First-principles data

Task: estimate the WC result for PdTiAs (P-62m, #189).
Answer: magnetic moment per atom 0.1 μB/atom

Task: estimate the EAM (force field) result for NiPt4Co (P4/mmm, #123) (+2.25% axial strain in the [100] direction).
Answer: atomic volume 14 Å³ per atom